A Mo atom (in F5Mo; bonded to 5 F, and to O of the surface) of reacted MoF6 (split into F5MoO (with O from the slab, on In) and F (on In)) on bare bixbyite In2O3(111) (coverage 0.56 per nm²) was studied in r2SCAN ΔSCF on r2SCAN+rVV10 geometries (remark: not checked against measurements; other products may be lower; less sure for a transition metal in a compound), where its Mo 3d5/2 BE shift, initial-state part (reference: Mo bonded to 6 F in gas-phase MoF6) equals -1.78 eV.